gaseous HfS, name: hafnium monosulfide / B2GP-PLYP-D3(BJ)//ωB97X-D3(BJ) (remark: not checked against measurements) / vertical IE 7.51 eV / AIE 7.51 eV
amorphous Si3N4 with 4.3 F and 4.3 NH per nm², etch step (*N)SiF3 + HF(g) → *NH + SiF4(g) (HF breaking the last Si-N back bond; once the site has reacted with 2 HF), at the Si that starts bonded to F at 1.57, F at 1.58, F at 1.58 and N at 1.67 Å, whose 1.67 Å bond breaks, 1.16 nm² cell / r2SCAN+rVV10 (remark: one patch of a glass that a learned potential made; one site of one small amorphous model; the surface is metastable, as it has a lower form) / computed HOMO–LUMO gap of the thin slab before the step, including surface states 4.21 eV
clean Ru(0001), (1-ethyl-1,4-cyclohexadiene)(ethylbenzene)ruthenium adsorbed on a full inhibitor layer of butanal (bound by butanal → C4H7O* + ½ H2; 3.8 per nm²), less one molecule per cell,, 1.57 nm² surface unit cell, gas-phase pressure of 10 Pa / transition-state theory on optB88-vdW//r2SCAN+rVV10 (remark: not checked against measurements; with estimated vibrations) / log10 of the equilibrium fractional coverage of the molecular (non-dissociated) precursor state at 250 °C, ignoring its reactions -5.4
Si(111), with one H on each top Si atom, etch step H2O2(g) → H2O (near the surface, with no covalent bond to it) + O (on a further Si and a further H), with the surface's Si-H parted (the first reaction of H2O2 near the Si-Si back bond of (*Si)Si(OH)3; once the site has reacted with 2 H2O), 1.15 nm² cell / HSE06-D3(BJ)//r2SCAN+rVV10 (remark: r2SCAN+rVV10 missed its lab check on barriers; another bond may react more easily) / energy barrier from the adsorbed reactants to the transition state 1.08 eV / energy of the transition state with respect to the infinitely separated reactants 0.51 eV / reverse barrier 5.35 eV
clean Cu(111), bis(ethylcyclopentadienyl)ruthenium adsorbed on a full inhibitor layer of ethanethiol (bound by EtSH → C2H5S* + ½ H2; 6.1 per nm²), less one molecule per cell,, 1.48 nm² surface unit cell, gas-phase pressure of 10 Pa / transition-state theory on r2SCAN+rVV10 (remark: not checked against measurements; with estimated vibrations) / log10 of the equilibrium fractional coverage of the molecular (non-dissociated) precursor state at 250 °C, ignoring its reactions -7.6
coincidence interface of RuAl(110) with Ti(0001), heterointerface cell of 10:18 surface cells at 5.3°, Ti lattice strained to fit by -2.2% and -4.2% / r2SCAN+rVV10 (remark: not checked against measurements; an idealized interface; the partner is strained, as a thick film wouldn't be) / work of separation for cleavage within the RuAl, with its interfacial layer left attached 4.75 J m⁻²
CH₃-functionalized a-SiO₂ with 4.1 Si-CH₃ sites per nm², O atom (in OH; bonded to H, and to C of the surface; donating an H bond to O) of reacted O3 (split into CH3O (with CH3 from the slab, with no bond to the surface) and O2 (on C and Si)), θ = 0.69 nm⁻² / r2SCAN ΔSCF on r2SCAN+rVV10 geometries (remark: its lab check passed, but had no case like this; one small patch, and a learned potential made the glass; other products may be lower) / E_B(O 1s) (adsorbate-free surface E_vac = 0, calibrated to one experimental line) 538.24 eV / O 1s CLS relative to the substrate component 0.91 eV / initial-state component of the O 1s binding energy shift with respect to the substrate line 0.22 eV / relaxation contribution to the O 1s chemical shift with respect to the substrate peak 0.69 eV
tetragonal W₂N (ditungsten nitride) in I4₁/amd, #141, Cu at the W position (Cu_W) / optB86b-vdW on r2SCAN geometries (remark: not checked against measurements; the host's order may not be its lowest) / heat of solution of copper (references: bulk Cu and bulk W) 0.47 eV
the gas-phase reaction C6H5NH2 + SiCl(OSiH3)3 → HCl + Si(OSiH3)3(NHC6H5), second reactant: a molecular model of a chloride; surface modeled: silica / ωB97X-D3(BJ) / S(TS) − ΣS(isolated starting reactants) at 298 K and 1 bar for step 1 of 2 on the singlet path -241.1 J/(mol K) / zero-point energy contribution to the transition-state enthalpy relative to the separated reactants (singlet pathway, step 1 of 2) 13.1 kJ mol⁻¹
CH₃CH(CH₃)NC(CH₃)NC(CH₃)CH₃* → CH₃CH(CH₃)NC(CH₃)NC(CH₂)CH₃* + H* on Al/Ni-terminated NiAl(110) / r2SCAN+rVV10//rev-vdW-DF2 (remark: the same calculation in rev-vdW-DF2 missed its lab check) / barrier height from the adsorbed reactant to the transition state 0.70 eV / apparent activation energy relative to the gas-phase reactant -1.24 eV
interstitial H in amorphous InGaZnO4 of low density (5.24 g/cm³), 168-atom sample no. 3 / r2SCAN + transition-state theory (remark: a learned potential made the glass; the activation energy is too high, to judge by measurements) / log10 of the defect diffusivity in cm²/s, charge +1, 100 °C -16.2 / log10 of the defect diffusivity in cm²/s, charge +1, 200 °C -13.5 / log10 of the defect diffusivity in cm²/s, charge +1, 300 °C -11.7 / log10 of the defect diffusivity in cm²/s, charge +1, 400 °C -10.4
surface-bound MoO₂I₂ on silicon-terminated tetragonal MoSi₂(112) / RPBE//rev-vdW-DF2 (remark: the same calculation in rev-vdW-DF2 missed its lab check; the surface itself rearranges; some starts fell apart, so it may be short-lived) / energy of adsorption (negative = exothermic) -1.44 eV / E_form using solid Mo and HI, H₂O and H₂ gases as references -2.27 eV
amorphous In-Ga-Zn-O (In:Ga:Zn = 3:1:2), In atom (neighbours O at 2.02, 2.04, 2.05 and 2.08 Å; nearest metal Zn at 3.01 Å; 3.99 Å from the defect) at an O vacancy (charge +1; the missing O was bonded to 1 In, 2 Ga and 1 Zn; nearest metals In at 1.8 Å, Ga at 2.1 Å, Zn at 2.1 Å, Ga at 2.2 Å and In at 3.8 Å) / LAK on r2SCAN geometries (remark: a learned potential made the glass; it may ionize in a larger cell; this form is never the stable one in HSE06) / integrated s spin density within the atom's PAW sphere 0.003 electrons / on-site p spin magnetisation within the PAW radius 0.001 electrons / n_d↑ − n_d↓ in the atom's PAW sphere 0.000 electrons
amorphous In-Ga-Zn-O (In:Ga:Zn = 1:1:2), O atom (bonded to 1 Ga and 2 Zn at 1.80 to 1.94 Å), quenched structure 1, no defects / DFT-r2SCAN (remark: such values missed their lab check; a learned potential made the glass) / electric quadrupole coupling constant C_Q of the O-17 nucleus 4.63 MHz / quadrupolar asymmetry parameter η_Q 0.27
decomposition of adsorbed SiH₃OCH(CH₂N(CH₃)₂)(CH₃) to adsorbed SiH₂OCH(CH₂N(CH₃)₂)(CH₃) and an adsorbed hydrogen atom on the silicon-terminated (111) surface of NiSi₂ / RPBE//rev-vdW-DF2 (remark: it probably has a faster way to split; the reactant is unbound in this method, so this means little) / barrier height from the adsorbed reactant to the transition state 0.90 eV
amorphous In-Ga-Zn-O (In:Ga:Zn = 1:3:2), Ga atom (neighbours O at 1.80, 1.82 and 1.83 Å; H at 1.74 Å; nearest metal Ga at 3.05 Å; 1.74 Å from the defect) at an O vacancy holding one H (charge 0; as H on metal; the missing O was bonded to 3 Ga; nearest metals Ga at 1.9 Å, Ga at 1.9 Å, Ga at 2.0 Å, Ga at 3.3 Å and Ga at 3.3 Å) / DFT-r2SCAN (remark: a learned potential made the glass; it may ionize in a larger cell; this form is never the stable one in HSE06) / integrated s spin density within the atom's PAW sphere 0.010 electrons / on-site p spin magnetisation within the PAW radius 0.014 electrons / n_d↑ − n_d↓ in the atom's PAW sphere 0.004 electrons